formula & symmetry & case & functional & remark & result \\
\hline
ordinary-density a-SiO$_{2}$ constructed with a bond-switching algorithm & - & reaction Si-O + H2O → Si-OH + H-O of one molecule with one Si-O bond, single typical site: bond length 1.61 Å, Si under attack with 4 O neighbors, departing O with 2 Si neighbors and a bond angle of 166° & r2SCAN+rVV10 & this method missed its lab check on reaction energies; the glass is a bond-switching model; other bonds change too; the attacked bond doesn't fully break & ΔE$_{r}$ with respect to the isolated gas molecule and the empty glass host (exothermic if < 0) 0.36 eV \\
SnZnLa & #194 & after r2SCAN structural relaxation & r2SCAN & - & G/A (ballistic) across (0001) 0.0617 ×10¹⁵ S/m²; G/A (ballistic) across (10$\bar{1}$0) 0.0919 ×10¹⁵ S/m²; G/A (ballistic) across (11$\bar{2}$0) 0.0928 ×10¹⁵ S/m²; G/A (ballistic) across (10$\bar{1}$1) 0.0924 ×10¹⁵ S/m² \\
3C-silicon carbide & #216 & B at the C position, q = -1 & r2SCAN & - & separation between the boron atom and each of its 4 nearest silicon atoms 1.91 Å; force constant k of the B–Si stretch (4 nearest Si atoms) 13.5 eV/Å² \\
HZO (HfZrO$_{4}$) & #2 & interstitial N, atomically ordered alloy, growth limit most favourable to defect formation, nitrogen chemical potential of -1.03 eV measured from the element & r2SCAN with HSE06 band edges & a lower state may be missing; the guest may have taken a host atom's site; not checked against measurements & formation energy in the -3 charge state with the Fermi level at the valence band maximum 15.04 eV \\